Task: estimate the r²SCAN result for Sr5Si7 (P-62m).
Answer: reflectance at 450 nm 43 %, reflectance at 550 nm 38 %, reflectance at 633 nm 34 % and reflectance at 650 nm 34 %

Q: What does r²SCAN give for CaYAg$_{10}$ (Pmmm, no. 47)?
A: The calculated energy gap is 0.0 eV.

Task: estimate the r²SCAN+U result for Ruddlesden-Popper Sr$_{3}$Co$_{2}$O$_{7}$.
Answer: C11 225 GPa, C12 64.6 GPa, C13 90.3 GPa, C33 246 GPa, C44 67.1 GPa and C66 81.2 GPa

Q: What does r²SCAN give for Pd$_{7}$SnSb$_{2}$As$_{2}$ (I4/mmm, no. 139)?
A: The volume is 19 Å^3/atom.

Task: estimate the r²SCAN result for Tb$_{3}$Co$_{2}$Ge$_{3}$ (Cmcm, no. 63).
Answer: highest spin magnetic moment μ$_{spin}$ in any atom-centred sphere with 4f moments left out 1.33 μB and energy of the most stable non-altermagnetic spin configuration with respect to the most stable altermagnetic one -45 meV per magnetic atom

Q: What does r²SCAN+rVV10 give for ordered FeTe$_{0.75}$S$_{0.25}$ (P4mm, no. 99)?
A: The shortest Fe–S distance is 2.30 Å and the shortest Fe–Te distance is 2.60 Å.

Q: What does r²SCAN give for BiMgF$_{6}$ (P$\bar{3}$1c, no. 163)?
A: The CBM effective mass is 2.00 m₀.

Task: estimate the r²SCAN result for Y$_{8}$C$_{3}$NS$_{4}$ (R$\bar{3}$m, no. 166).
Answer: S 3p PDOS per atom integrated over occupied states 4.7 and occupied S 3p band centre relative to E$_{F}$ -4.57 eV

Q: What does r²SCAN give for Na$_{3}$Np$_{3}$SnS$_{8}$ (R$\bar{3}$m, no. 166)?
A: The magnitude of the Np spin magnetic moment with spin-orbit coupling is 3.34 μB and the net spin moment with SOC is 10.84 μB per formula unit.

Q: What does r²SCAN give for Sr$_{2}$Ag (I4/mcm, no. 140)?
A: The reflectance at 450 nm is 62 %, the reflectance at 550 nm is 58 %, the reflectance at 633 nm is 68 % and the reflectance at 650 nm is 69 %.

Q: What does r²SCAN give for PdGa5 (P21/m)?
A: The reflectance at 450 nm is 68 %, the reflectance at 550 nm is 69 %, the reflectance at 633 nm is 62 % and the reflectance at 650 nm is 62 %.

Q: What does r²SCAN give for ordered Cu$_{3}$Ga$_{0.5}$Al$_{1.5}$ (P2$_{1}$/m, no. 11)?
A: The average atomic basin volume of copper from Bader analysis is 14.5 Å^3, the average atomic basin volume of gallium from Bader analysis is 14.1 Å^3 and the average atomic basin volume of aluminum from Bader analysis is 8.4 Å^3.